First-principles data

Within r²SCAN, Hf2ScN [P63/mmc] is found to have a volume of 17.7 Å³/atom.
Within DD-RSH-CAM+SOC, Ba2Ag5AsSe5S [Cm, monoclinic] is found to have a calculated band gap of 1.16 eV.
Within PET-OMat-S (machine-learned potential), Al2B4AsP5 [Cm, monoclinic] is found to have a formation energy of -0.20 eV/atom.
Within LDA, SnGeBi2Te5 [R3m, rhombohedral] (remark: without LO-TO splitting) is found to have a highest zone-center phonon frequency of 175 cm-1.
Within r²SCAN, Sr2Ru4Si3Ge [Amm2] (at 7.5 GPa) is found to have a longest distance from Ru to its first shell of neighbours of 2.425 Å and a change in volume of -7.418 %.
Within SCAN+rVV10, Cs4Cu3Ag [Pmm2, orthorhombic] (remark: doubtful: it includes the strain energy of another functional's geometry) is found to have a formation energy of 0.28 eV/atom.
Within PBEsol, langasite-type Ca3Al3Si2NbO14 is found to have a volume of 11.8 Å³/atom.
ordered ReS0.75Se1.25 [P3m1, trigonal] was studied in r2SCAN+D3(BJ), where its formation energy equals -0.24 eV/atom.